Calculated properties

With HISS, we obtain for Ti5V3N2 in I4/mmm, No. 139 (remark: doubtful: the cell and its end members may not have kept one structure) a ΔE_mix vs. Pm-3m Ti4N and Pm-3m V4N of -72.46 meV per atom.
Calculations on VW3CN3 in P3m1, No. 156 with HSE06 hybrid DFT yield a DOS within ~0.2 eV of EF of 0.374 states/eV per atom.
With PET-MAD-S 1.6 (machine-learned potential), we obtain for Ga2Se2S3 in Cm, No. 8 a compression modulus of 24 GPa.
With r2SCAN meta-GGA, we obtain for ThAsS in P4/nmm, No. 129 a DOS within ~0.2 eV of EF of 0.321 states/eV per atom.
With DFT-LDA, we obtain for the (100) surface of Cd3Zn2S5 in Imm2 (4.0 Å film) (remark: doubtful: it includes the strain energy of another functional's geometry) a surface formation energy of 0.54 J m-2.
Calculations on anti-CdI2-type Ti2O with PBEsol+DMFT yield a largest long-lived d-shell local moment in the paramagnetic state of 0.064 μB and a largest instantaneous d-shell magnetic moment of 1.576 μB.
With HISS, we obtain for the (100) surface of BeGeN2 in Pna21, No. 33 (5.1 Å thick) (remark: doubtful: it includes the strain energy of another functional's geometry) a surface formation energy of 1.89 J m-2.
With r2SCAN meta-GGA, we obtain for Cs3Ag3As2 in R-3m an elastic stiffness coefficient c44 of 9.02 GPa, a Poisson's ratio (Voigt–Reuss–Hill average) of 0.337, a longitudinal sound velocity vl (polycrystalline) of 2.417 km/s, a vt (polycrystal) of 1.200 km/s and a θD from the mean sound velocity of 124.4 K.
Calculations on a (100) surface slab of PtSiS (t ≈ 9 Å, outermost S atoms replaced with Te) with MS-B86bl yield an E_vac − E_VBM of 4.57 eV.
Calculations on a (100) film of Sc5SiSe4 (about 9 Å thick ({310} on the underlying cubic axes), with Te for the outermost Se) with SG4 yield a DOS within ~0.2 eV of EF of 0.478 states/eV per atom.
Calculations on Sc6CN2 in C2/m, No. 12 with HSE06 hybrid DFT (remark: doubtful: it includes the strain energy of another functional's geometry) yield a formation energy from the elements of -1.14 eV/atom.
Calculations on the (100) surface of ordered CdS0.4Te0.6 in Imm2, No. 44 (4.4 Å thick) with GAM yield an E_vac − E_VBM of 5.58 eV.
Calculations on the (11-20) surface of MgCu2Se2 in R-3m, No. 166 (7.8 Å thick) with r²SCAN+D3(BJ)-ATM yield a surface formation energy of 0.65 J m-2.
Calculations on CoPt2Ni4 in R3m, No. 160 with DFT-LDA (remark: doubtful: it includes the strain energy of another functional's geometry) yield a formation energy from the elements of 0.08 eV/atom.
Calculations on a neutral In vacancy in In4NPAs2 in P-42m (32-atom cell, from the pure elements) with N12 (remark: doubtful: it includes the strain energy of another functional's geometry) yield a defect formation enthalpy ΔHf of 3.09 eV.
Calculations on the (10-10) surface of V2ZnN in P63/mmc, No. 194 (9.9 Å thick) with AM05 yield a WF of 3.48 eV.